First-principles data

Q: What does PBEsol give for Nb4 Ta1 in I4/mmm?
A: The elastic constant C33 is 273.0 GPa, the elastic constant C44 is 23.81 GPa, the Drude plasma energy (mean over directions) is 8.480 eV, the Drude plasma energy (in the basal plane) is 8.614 eV, the Drude plasma energy (along c) is 8.208 eV and the resistivity times mean free path, ρλ (mean over directions) is 4.268 10⁻¹⁶ Ω m².